Computed values

the reaction Ni(Me-amd)2(g) + 2 SiH3N(CH3)2(g) → NiSi2(s) + 2 HMe-amd(g) + 2 CH3NCH2(g) + 3 H2(g), HMe-amd: N,N'-dimethylacetamidine, Me-amd: N,N'-dimethylacetamidinate by optB88-vdW//rev-vdW-DF2 (remark: this method missed its lab check, putting depositions too far uphill) -> ΔE_rxn (electronic) 0.60 eV, Gibbs free energy of reaction at 200 °C and 1 bar partial pressure of each gas -2.06 eV, Gibbs free energy of reaction at 300 °C and 1 bar partial pressure of each gas -2.56 eV, Gibbs free energy of reaction at 400 °C and 1 bar partial pressure of each gas -3.06 eV
polar orthorhombic Hf₀.₅Zr₀.₅O₂ (space group Pca2_1) with 3.12% of the cations replaced by Lu and 3.12% by Ta, stress-free, one quasi-random Hf15Zr15LuTaO64 cell, uniform polarization reversal with the polar and spacer layers swapping roles by r2SCAN+rVV10 (remark: not checked against measurements; another path to the same state is lower) -> polarization reversal barrier 92.4 meV per formula unit
Si-site B at the (101) twin boundary in the C54 phase of TiSi₂, substituting for Si 2.1 Å from the boundary plane, one solute atom per 0.80 nm², with a the shortest axis and c the longest by DFT-r2SCAN (remark: not checked against measurements) -> bulk-to-segregation-site energy difference for the solute, substitutional in bulk TiSi₂ as reference (negative = exothermic segregation) -0.17 eV
Al₂O₃ on In₃GaZn₂O₈ (both amorphous), O atom (bonded to 3 Al at 1.79 to 1.82 Å; 2.4 Å from the defect's centre; 5.0 Å into the amorphous Al2O3 from the interface) at an O vacancy (charge +2; 4.2 Å into the amorphous Al2O3 from the interface) in a stack by HSE06 ΔSCF (remark: atoms' shifts narrowly missed their lab check; one small model of the interface; includes a wider rearrangement of the stack; includes this model's interface dipole) -> E_B − ⟨E_B⟩ for O 1s (average taken inside the amorphous In₃GaZn₂O₈ without the defect) 1.97 eV